Q: What does PBE0-D3(BJ)//ωB97X-D3(BJ) give for the gas-phase dissociative ionization e⁻ + CrO2(OiPr)2 → CrO2(OiPr)⁺ (rearranged) + OiPr + 2 e⁻ (remark: not checked against measurements)?
A: The E_th (thermochemical, 0 K) is 11.27 eV.

Q: What does HSE06 on r2SCAN+rVV10 geometries give for a 5-layer stack of MoSe2 in AbA CaC AbA BcB CaC stacking (sites lettered from the bottom, anions in capitals) (remark: not checked against measurements)?
A: The energy of the conduction band bottom at 0.56 of the Γ-to-K line with the top-side vacuum level set to zero is -4.010 eV, the CBM weight on layer 1 from the bottom is 13 %, the CBM weight on layer 2 from the bottom is 40 %, the CBM weight on layer 3 from the bottom is 31 %, the CBM weight on layer 4 from the bottom is 13 % and the CBM weight on layer 5 from the bottom is 3 %.

Q: What does r2SCAN+rVV10 give for an isolated O adatom on the bare TiC(100) surface (remark: not checked against measurements)?
A: The atomic adsorption energy with respect to the isolated atom (negative means binding) is -5.339 eV.

Task: estimate the HSE06 on r2SCAN geometries result for an In atom (bonded to 5 O; 2.44 Å from the defect) at an O vacancy (charge +2; the missing O was bonded to 3 In; nearest metals In at 2.2 Å, In at 2.3 Å, In at 2.4 Å, Ga at 3.6 Å and Ga at 3.8 Å) in a-In-Ga-O (cation ratio In:Ga = 3:1) (remark: such values missed their lab check, which had only other elements; a learned potential made the glass; includes a lasting rearrangement of the glass).
Answer: ¹¹⁵In nuclear quadrupole coupling constant (C_Q) 302 MHz

Q: What does r2SCAN give for an O atom (of a hydroxyl; neighbours Ga at 1.88 Å (which has 4 O), Zn at 2.07 Å (5 O); H at 0.969 Å; 0.97 Å from the defect) at interstitial H (charge +1; as a hydroxyl; nearest metals Ga at 2.4 Å, Zn at 2.5 Å, Ga at 2.8 Å, Zn at 2.9 Å and Ga at 3.1 Å) in amorphous 3:2:1 indium-gallium-zinc oxide (remark: such values missed their lab check; a learned potential made the glass; the sign means little, as η is near 1)?
A: The nuclear quadrupole coupling constant C_Q of ¹⁷O is -6.53 MHz and the η_Q is 0.92.

Task: estimate the r2SCAN + T-matrix result for a F dopant on a P site in cubic BP (charge state +1, 1 unpaired electron, off-center F) (remark: not checked against measurements; leaves out scattering by the defect's spin or reorientation).
Answer: frequency of the lowest phonon-scattering resonance, sharp or broad, determined from scattering phase shifts 4.3 THz

Q: What does r2SCAN molecular dynamics give for the recoil ejection of F from the surface of (110)-oriented molybdenum with 7.2 × 10¹⁴ fluorine atoms/cm² added to its bare surface (0.84 nm² slab at 0 K, outermost F with 3 bonds to substrate Mo, launched at 5.733 eV along the outward normal, single run) (remark: may be off, as the trajectory didn't conserve energy well; the fragment may still share charge with the slab where its flight was stopped)?
A: The ΔE_pot at 7.24 fs is 0.87 eV, the ΔE_pot at 15.45 fs is 2.22 eV, the ΔE_pot at 23.52 fs is 3.17 eV and the ΔE_pot at 35.17 fs is 3.90 eV.

Task: estimate the rev-vdW-DF2//r2SCAN+rVV10 result for Ti(NMe2)4 adsorbed on fluorinated bixbyite Y2O3(111), with 3.1 bridging F per nm² (adsorbed as the whole molecule, 0.52 per square nanometre) (remark: not checked against measurements).
Answer: E_ads (negative for stable adsorption) -1.52 eV

Task: estimate the r2SCAN result for the C–vacancy complex (Cᵢ–v_Ru) in Ru₂Si (space group Pnma) (Ru vacancy (4c, nearest neighbour Si at 2.45 Å)).
Answer: defect relaxation volume (192-site supercell) 3.8 Å³, shortest defect–Si distance 1.84 angstrom, d(C–vac) 2.02 angstrom and net atomic charge of the C defect atom from Bader analysis -1.30 e

Task: estimate the harmonic transition-state theory on RPBE//rev-vdW-DF2 result for the decomposition of surface-bound HCOOH to surface-bound COOH and H on Rh(111) with 3.0 coadsorbed CH₂CHCH₂ per nm² (slab area 1.01 × 10⁻¹⁴ cm² per cell) (remark: the reactant is unbound in this method, so this means little).
Answer: decadic logarithm of the forward rate coefficient in s⁻¹ at 200 °C 7.2, decadic logarithm of the forward rate coefficient in s⁻¹ at 300 °C 8.1 and decadic logarithm of the forward rate coefficient in s⁻¹ at 400 °C 8.8

Task: estimate the r2SCAN result for the C–P complex (C_Si–P_Si) in 4H-SiC (space group P6₃mc) (both on k sites of Si, spin moment 0 μB in charge state +1 and 1 μB in charge state 0) (remark: one charge is never the lowest (negative U)).
Answer: total mass-weighted distortion ΔQ (+1/0) 2.68 amu^½ Å and ΔR_max between charge states +1 and 0 0.49 angstrom

Task: estimate the HSE06 on r2SCAN+rVV10 geometries result for (Be, Sn) co-doped layered hexagonal AlN with 8.33% Be and 8.33% Sn on the cation sites, layers held flat (σ = 0, single SQS configuration, Al₄₀Be₄Sn₄N₄₈) (remark: not checked against measurements).
Answer: relative energy (wurtzite phase = 0) 252.1 meV per formula unit

Q: What does ωB97X-D3(BJ) give for the gas-phase reaction RuCl₄ + HCOOH → Ru(HCOO)Cl₃ + HCl?
A: The reacting H-O bond distance in reactant 2 is 0.97 angstrom and the Mayer bond order of the reacting H-O bond in the second reactant is 0.95.

Q: What does LC-ωPBE-D3(BJ)/SMD//B3LYP-D4 give for the aqueous cleavage of the Si-N bond of Si(NHSiH3)3-NH2 (a cluster model of silicon nitride) by NH2O⁻ (3 further explicit waters, etchant at 1 mol/L, associative path) (remark: this method missed its lab check)?
A: The Gibbs free energy of the reactant complex relative to the separated reactants at 25 °C is 10.5 kJ mol⁻¹, the Gibbs free energy of the first transition state (Si-O bond formation and H transfer) relative to the separated reactants at 25 °C is 61.4 kJ mol⁻¹, the ΔG of the first intermediate (adduct) vs. separated reactants at 25 °C is 33.5 kJ mol⁻¹, the relative free energy of the second transition structure (H transfer) at 25 °C, with the sum of the isolated reactants set to zero is 41.2 kJ mol⁻¹ and the relative Gibbs energy of the adduct INT2 (25 °C, separated reactants as zero) is 9.3 kJ mol⁻¹.

Q: What does HSE06 on r2SCAN geometries give for a Zn atom (bonded to 4 O; 3.73 Å from the defect) at an O vacancy holding one H (charge -1; as H on metal; the missing O was bonded to 4 In; nearest metals In at 1.9 Å, In at 2.0 Å, In at 2.3 Å, In at 2.9 Å and Zn at 3.7 Å) in a-In-Zn-O (cation ratio In:Zn = 5:1) (remark: such values missed their lab check; a learned potential made the glass; it may ionize in a larger cell; metals trap two of the electrons, and in HSE06 such forms are almost never as stable as charge +1)?
A: The C_Q(⁶⁷Zn) is -19.3 MHz.

Task: estimate the result of a collision-limit estimate on r2SCAN-D4//PBE0-D3(BJ) for the gas-phase reaction InMeCl2 → InCl2 + Me (remark: not checked against measurements).
Answer: upper-bound log10 k(p→∞) at 200 °C, with k in s⁻¹ -8.5, upper-bound log10 k(p→∞) at 300 °C, with k in s⁻¹ -3.9 and upper-bound log10 k(p→∞) at 400 °C, with k in s⁻¹ -0.7